Simulation summary

| Formula | Space group | Case | lab value | Method | Result |
|---|---|---|---|---|---|
| Fe₄H₃Pd₃ | R3 | - | - | r²SCAN | density 8.85 g cm⁻³; energy above the convex hull of competing phases 101 meV atom⁻¹; cohesive energy 3.77 eV/atom; N(E_F) 0.51 per eV per atom |
| FeIK₂O₆ | Fm3̄m | - | - | r²SCAN+rVV10 | density 4.97 g cm⁻³; energy above the convex hull of competing phases 23 meV atom⁻¹; cohesive energy 3.81 eV/atom |
| AgCl₆Rb₂Ru | C2/m | - | - | r²SCAN+rVV10 | density 3.73 g cm⁻³; energy above the convex hull of competing phases 25 meV atom⁻¹; cohesive energy 3.35 eV/atom |
| Ge₃Lu₃Ru₂ | Cmcm | - | - | r²SCAN | density 10.36 g cm⁻³; energy above the convex hull of competing phases -4 meV atom⁻¹; cohesive energy 5.48 eV/atom; N(E_F) 0.33 per eV per atom |
| Cs₂SnTe₃ | Cmcm | - | - | GGA-PBE | density 3.92 g cm⁻³; energy above the convex hull of competing phases 51 meV atom⁻¹; cohesive energy 2.66 eV/atom; N(E_F) 0.07 per eV per atom |
| YbCuAs | P63/mmc | - | - | r²SCAN | density 9.06 g cm⁻³; energy above the convex hull of competing phases -17 meV atom⁻¹; cohesive energy 3.89 eV/atom; N(E_F) 0.29 per eV per atom |
| lithium manganese borate | P1̄ | - | - | r²SCAN+U | density 3.28 g cm⁻³; energy above the convex hull of competing phases 5 meV atom⁻¹ |
| CoInTh | Pnma | no spin | - | r²SCAN | density 10.68 g cm⁻³; cohesive energy 4.62 eV/atom; N(E_F) 0.702 per eV per atom |
| CaEuS2 | P4/mmm | - | - | r²SCAN | density 4.37 g cm⁻³; energy above the convex hull of competing phases 20 meV atom⁻¹; cohesive energy 4.98 eV/atom; N(E_F) 0.18 per eV per atom |
| Fe₂Li₁₁N₇ | C2 | - | - | r²SCAN | density 2.60 g cm⁻³; energy above the convex hull of competing phases 69 meV atom⁻¹; cohesive energy 3.46 eV/atom |
| alpha-CoV2O6 | C2/m | - | - | r²SCAN+U | density 4.24 g cm⁻³; energy above the convex hull of competing phases -13 meV atom⁻¹ |
| CoMn2Fe3O8 | R-3m | - | - | r²SCAN+U | density 5.01 g cm⁻³; energy above the convex hull of competing phases 53 meV atom⁻¹ |
| TiGaGe | Cmcm | - | - | r²SCAN | density 6.66 g cm⁻³; energy above the convex hull of competing phases 17 meV atom⁻¹; cohesive energy 4.26 eV/atom; N(E_F) 0.50 per eV per atom |
| CaFe₃O₁₂Tc₄ | Im3̄ | - | - | r²SCAN | density 6.05 g cm⁻³; energy above the convex hull of competing phases 105 meV atom⁻¹; cohesive energy 5.46 eV/atom |
| Se₃TaTl | P6₃mc | - | - | HSE | density 7.30 g cm⁻³; energy above the convex hull of competing phases 52 meV atom⁻¹ |
| Cl₂S₂V | C2/m | - | - | GGA-PBE | density 2.47 g cm⁻³; energy above the convex hull of competing phases 33 meV atom⁻¹; cohesive energy 3.73 eV/atom |
| Fe₄Ni₃O₁₂Y | Im3̄ | - | - | r²SCAN | density 5.82 g cm⁻³; cohesive energy 5.18 eV/atom; N(E_F) 0.206 per eV per atom |
| KNa2CoO4 | I-42m | - | - | r²SCAN | density 2.97 g cm⁻³; cohesive energy 3.78 eV/atom |
| BaFe2O4 | P6322 | - | BaFe2O4 (hexagonal, P63/mmc): density 4.78 g/cm³ (298 K, X-ray) | r²SCAN+U | density 4.56 g cm⁻³; energy above the convex hull of competing phases 9 meV atom⁻¹ |
| scheelite-type yttrium arsenate | I4₁/a | - | YAsO4 (chernovite, I41/amd): density 4.866 g/cm³ (single crystal, calculated from X-ray cell) | r²SCAN | density 5.41 g cm⁻³; cohesive energy 5.67 eV/atom |
| K4V2O7 | C2/m | - | - | r²SCAN | density 2.72 g cm⁻³; energy above the convex hull of competing phases -9 meV atom⁻¹; cohesive energy 4.98 eV/atom |
| WCo5P3 | Amm2 | - | - | r²SCAN | density 9.46 g cm⁻³; energy above the convex hull of competing phases 79 meV atom⁻¹; cohesive energy 4.99 eV/atom; N(E_F) 0.66 per eV per atom |
| NbTaTi | Fmm2 | - | - | r²SCAN | density 10.02 g cm⁻³; energy above the convex hull of competing phases 46 meV atom⁻¹; cohesive energy 6.32 eV/atom; N(E_F) 1.39 per eV per atom |
| MoO(PO4) | P4/n | - | density 4.19 g/cm³ (single crystal, X-ray density, X-ray diffraction) | r²SCAN+rVV10 | density 4.32 g cm⁻³; energy above the convex hull of competing phases -21 meV atom⁻¹; cohesive energy 5.67 eV/atom |